Crystal, Symmetry, System, Theory, "Closest iron–arsenic distance, charge state 0 [angstrom]", Magnitude of the Fe displacement from its lattice site for defect charge 0 [angstrom], "Closest iron–arsenic distance, charge state -1 [angstrom]", Magnitude of the Fe displacement from its lattice site for defect charge -1 [angstrom]
Al8SbAs7, F-43m, "Fe on Al's site, an ordered alloy, on the 16e site with 3 As + 1 Sb neighbours at a mean 2.49 Å", DFT-r2SCAN, 2.43, 0.10, 2.43, 0.11